Calculated properties

PtCo3Si4 (No. 38), +3.38% shear strain between [100] and [001] by GGA-PBEsol -> net magnetic moment μ 0.17 μ_B/atom
Co3In2Te2 (No. 166), spins alternating (0001) planes by GGA-PBEsol -> net magnetic moment μ 0.00 μ_B/atom
Mn2Fe5Co (No. 38) by GGA-PBEsol -> net magnetic moment μ 1.87 μ_B/atom
VSSe, ultrathin sheet, +1% biaxial strain in its plane by GGA-PBE -> net magnetic moment μ 0.20 μ_B/atom